Computed values

| Formula | Functional | Remark | Calculated Tauc gap [eV] | Refractive index at 633 nm |
|---|---|---|---|---|
| amorphous Hf63Si30Mg7 oxide | r²SCAN with HSE06's shift | a learned potential made the glass | 5.92 | 1.879 |